Computed values

At the PET-MAD-S 1.6 (machine-learned potential) level, ordered MgSn0.5Ge0.5As2 [#82] shows a C44 of 35.22 GPa, a highest Gamma-point phonon wavenumber of the calculated cell of 297.3 cm^-1, a VRH Poisson's ratio of 0.298, a longitudinal wave velocity of the polycrystalline aggregate of 4.528 km/s, a polycrystalline transverse sound velocity of 2.427 km/s and a Debye temperature Θ_D from the average sound velocity of 271.4 K.
According to PET-OMAD-S (machine-learned potential), AlAs2Ga2P [#119] has a C44 of 48.29 GPa, a VRH Poisson's ratio of 0.272, a Vickers hardness predicted by an empirical model of 5.620 GPa, a longitudinal wave velocity of the polycrystalline aggregate of 5.202 km/s, a polycrystalline transverse sound velocity of 2.911 km/s and a Debye temperature Θ_D from the average sound velocity of 344.9 K.
According to MACE-MPA-0 (machine-learned potential), the Zr-V-Ru compound ZrVRu2 [#123] has a C44 of 69.77 GPa, a VRH Poisson's ratio of 0.338, a longitudinal wave velocity of the polycrystalline aggregate of 5.670 km/s, a polycrystalline transverse sound velocity of 2.804 km/s and a Debye temperature Θ_D from the average sound velocity of 374.7 K.
At the HSE06 level, platinum cobalt nickel silicide (PtCoNi2Si2) [#99] shows a C44 of 77.33 GPa, a VRH Poisson's ratio of 0.352, a longitudinal wave velocity of the polycrystalline aggregate of 5.723 km/s, a polycrystalline transverse sound velocity of 2.738 km/s and a Debye temperature Θ_D from the average sound velocity of 403.5 K.
At the SevenNet-0+D3(BJ) (machine-learned potential) level, F4La2Se2Sr [#139] shows a C44 of 28.61 GPa, a VRH Poisson's ratio of 0.292, a longitudinal wave velocity of the polycrystalline aggregate of 4.251 km/s, a polycrystalline transverse sound velocity of 2.305 km/s and a Debye temperature Θ_D from the average sound velocity of 287.8 K.
According to MACE-MPA-0 (machine-learned potential), the Zr-Co-Al compound Zr2CoAl8 [#123] has a C44 of 89.82 GPa, a VRH Poisson's ratio of 0.232, a longitudinal wave velocity of the polycrystalline aggregate of 7.322 km/s, a polycrystalline transverse sound velocity of 4.325 km/s and a Debye temperature Θ_D from the average sound velocity of 562.0 K.
According to LDA, Al2NP [R3m] has a C44 of 49.38 GPa, a VRH Poisson's ratio of 0.297, a Vickers hardness predicted by an empirical model of 8.254 GPa, a longitudinal wave velocity of the polycrystalline aggregate of 8.225 km/s, a polycrystalline transverse sound velocity of 4.419 km/s and a Debye temperature Θ_D from the average sound velocity of 600.0 K.
According to MACE-MPA-0 (machine-learned potential), ordered Zr0.5Hf0.5NiGe2 [#99] has a C44 of 91.01 GPa, a VRH Poisson's ratio of 0.254, a longitudinal wave velocity of the polycrystalline aggregate of 4.981 km/s, a polycrystalline transverse sound velocity of 2.862 km/s and a Debye temperature Θ_D from the average sound velocity of 373.7 K.
At the LDA level, silver copper antimonide (AgCuSb) [#216] shows a C44 of 29.63 GPa, a VRH Poisson's ratio of 0.379, a longitudinal wave velocity of the polycrystalline aggregate of 3.999 km/s, a polycrystalline transverse sound velocity of 1.763 km/s and a Debye temperature Θ_D from the average sound velocity of 223.3 K.
At the MACE-MPA-0 (machine-learned potential) level, C6MoSi5 [#156] shows a C44 of 105.8 GPa, a VRH Poisson's ratio of 0.235, a longitudinal wave velocity of the polycrystalline aggregate of 9.754 km/s, a polycrystalline transverse sound velocity of 5.737 km/s and a Debye temperature Θ_D from the average sound velocity of 854.6 K.
According to vdW-DF3-opt2, the Li-Zr-Pt-In compound LiZrPtIn [#216] has a C44 of 93.61 GPa, a VRH Poisson's ratio of 0.282, a longitudinal wave velocity of the polycrystalline aggregate of 4.643 km/s, a polycrystalline transverse sound velocity of 2.559 km/s and a Debye temperature Θ_D from the average sound velocity of 329.1 K.
At the PET-OMat-S (machine-learned potential) level, CaINSr [#187] shows a C44 of 22.11 GPa, a VRH Poisson's ratio of 0.251, a longitudinal wave velocity of the polycrystalline aggregate of 4.285 km/s, a polycrystalline transverse sound velocity of 2.472 km/s and a Debye temperature Θ_D from the average sound velocity of 278.5 K.
At the PBEsol level, Mg2SiTe4 [#121] shows a C44 of 14.45 GPa, a highest Gamma-point phonon wavenumber of the calculated cell of 365.8 cm^-1, a VRH Poisson's ratio of 0.333, a longitudinal wave velocity of the polycrystalline aggregate of 2.868 km/s, a polycrystalline transverse sound velocity of 1.434 km/s and a Debye temperature Θ_D from the average sound velocity of 148.5 K.
According to MACE-MPA-0 (machine-learned potential), InSScSe [#160] has a C44 of 11.84 GPa, a VRH Poisson's ratio of 0.248, a longitudinal wave velocity of the polycrystalline aggregate of 3.388 km/s, a polycrystalline transverse sound velocity of 1.960 km/s and a Debye temperature Θ_D from the average sound velocity of 222.8 K.
According to PBEsol, xenotime-type lutetium arsenate has a C44 of 69.12 GPa, a highest Gamma-point phonon wavenumber of the calculated cell of 867.4 cm^-1, a VRH Poisson's ratio of 0.309, a longitudinal wave velocity of the polycrystalline aggregate of 5.821 km/s, a polycrystalline transverse sound velocity of 3.058 km/s and a Debye temperature Θ_D from the average sound velocity of 436.8 K.
At the EAM (force field) level, TiCuAl4 [P3m1] shows a C44 of 26.20 GPa, a VRH Poisson's ratio of 0.334, a longitudinal wave velocity of the polycrystalline aggregate of 5.566 km/s, a polycrystalline transverse sound velocity of 2.778 km/s and a Debye temperature Θ_D from the average sound velocity of 367.1 K.
At the PET-MAD-S 1.6 (machine-learned potential) level, ordered Rb0.5Na0.5BeP [#99] shows a C44 of 3.55 GPa, a VRH Poisson's ratio of 0.280, a longitudinal wave velocity of the polycrystalline aggregate of 4.317 km/s, a polycrystalline transverse sound velocity of 2.385 km/s and a Debye temperature Θ_D from the average sound velocity of 289.7 K.
At the PBEsol level, In3GaPAs3 [R3m] shows a C44 of 26.40 GPa, a VRH Poisson's ratio of 0.289, a Vickers hardness predicted by an empirical model of 4.445 GPa, a longitudinal wave velocity of the polycrystalline aggregate of 4.319 km/s, a polycrystalline transverse sound velocity of 2.354 km/s and a Debye temperature Θ_D from the average sound velocity of 263.3 K.
According to SevenNet-0 (machine-learned potential), EuAgSF [P4/nmm] has a C44 of 16.62 GPa, a VRH Poisson's ratio of 0.349, a longitudinal wave velocity of the polycrystalline aggregate of 3.684 km/s, a polycrystalline transverse sound velocity of 1.774 km/s and a Debye temperature Θ_D from the average sound velocity of 222.7 K.
At the PET-MAD-S 1.6 (machine-learned potential) level, LuCuIn3 [I4mm] shows a C44 of 20.20 GPa, a VRH Poisson's ratio of 0.337, a longitudinal wave velocity of the polycrystalline aggregate of 3.493 km/s, a polycrystalline transverse sound velocity of 1.733 km/s and a Debye temperature Θ_D from the average sound velocity of 206.5 K.
According to MACE-MPA-0 (machine-learned potential), ordered Ba0.25Sr0.75HfO3 [#123] has a C44 of 84.70 GPa, a VRH Poisson's ratio of 0.249, a longitudinal wave velocity of the polycrystalline aggregate of 6.234 km/s, a polycrystalline transverse sound velocity of 3.606 km/s and a Debye temperature Θ_D from the average sound velocity of 490.3 K.
According to PBEsol, KAlTe2 [I-42d] has a C44 of 9.36 GPa.
According to PET-OMat-S (machine-learned potential), aluminum gallium germanide (AlGa2Ge) [#123] has a C44 of 9.71 GPa, a VRH Poisson's ratio of 0.393, a longitudinal wave velocity of the polycrystalline aggregate of 3.876 km/s, a polycrystalline transverse sound velocity of 1.625 km/s and a Debye temperature Θ_D from the average sound velocity of 206.7 K.
According to MACE-MPA-0 (machine-learned potential), AsMgPSn [#160] has a C44 of 7.74 GPa, a VRH Poisson's ratio of 0.367, a longitudinal wave velocity of the polycrystalline aggregate of 4.131 km/s, a polycrystalline transverse sound velocity of 1.895 km/s and a Debye temperature Θ_D from the average sound velocity of 212.1 K.
According to PET-MAD-S 1.6 (machine-learned potential), lithium zinc gallium oxide (LiZn2GaO4) [#121] has a C44 of 73.88 GPa, a VRH Poisson's ratio of 0.337, a longitudinal wave velocity of the polycrystalline aggregate of 5.929 km/s, a polycrystalline transverse sound velocity of 2.940 km/s and a Debye temperature Θ_D from the average sound velocity of 438.1 K.
At the PET-OMat-S (machine-learned potential) level, ordered Mg0.5Zn0.5SnAs2 [#82] shows a C44 of 32.80 GPa, a VRH Poisson's ratio of 0.291, a longitudinal wave velocity of the polycrystalline aggregate of 4.148 km/s, a polycrystalline transverse sound velocity of 2.253 km/s and a Debye temperature Θ_D from the average sound velocity of 248.1 K.
At the PET-OMAD-S (machine-learned potential) level, titanium molybdenum nitride (TiMo2N) [#129] shows a C44 of 98.17 GPa, a VRH Poisson's ratio of 0.306, a longitudinal wave velocity of the polycrystalline aggregate of 6.910 km/s, a polycrystalline transverse sound velocity of 3.655 km/s and a Debye temperature Θ_D from the average sound velocity of 524.3 K.
At the MACE-MPA-0 (machine-learned potential) level, mercury lead oxide (HgPbO3) [#161] shows a C44 of 39.39 GPa, a highest Gamma-point phonon wavenumber of the calculated cell of 561.2 cm^-1, a VRH Poisson's ratio of 0.335, a longitudinal wave velocity of the polycrystalline aggregate of 3.960 km/s, a polycrystalline transverse sound velocity of 1.972 km/s and a Debye temperature Θ_D from the average sound velocity of 268.4 K.
According to HSE06, calcium mercury bromide (CaHgBr2) [#166] has a C44 of -0.02 GPa.
According to PET-OMAD-S (machine-learned potential), AuO2Rb5Te [#123] has a C44 of 6.35 GPa, a VRH Poisson's ratio of 0.303, a longitudinal wave velocity of the polycrystalline aggregate of 2.839 km/s, a polycrystalline transverse sound velocity of 1.509 km/s and a Debye temperature Θ_D from the average sound velocity of 156.6 K.
At the PBEsol level, yttrium aluminum tungsten sulfide (YAlWS6) [#149] shows a C44 of 25.89 GPa, a VRH Poisson's ratio of 0.368, a longitudinal wave velocity of the polycrystalline aggregate of 4.817 km/s, a polycrystalline transverse sound velocity of 2.202 km/s and a Debye temperature Θ_D from the average sound velocity of 268.6 K.
According to PET-OMAD-S (machine-learned potential), Cd4SSeTe2 [P3m1] has a C44 of 12.49 GPa, a VRH Poisson's ratio of 0.356, a longitudinal wave velocity of the polycrystalline aggregate of 3.402 km/s, a polycrystalline transverse sound velocity of 1.610 km/s and a Debye temperature Θ_D from the average sound velocity of 173.2 K.